First-principles data

| compound | symmetry | theory | first-neighbor distance r(As–Se) [Å] | first-neighbor distance r(Ag–Se) [Å] | first-neighbor distance r(Tl–Ag) [Å] |
|---|---|---|---|---|---|
| Tl2AgAsSe4 | P1 | r²SCAN+rVV10 | 2.34 | 2.58 | 3.14 |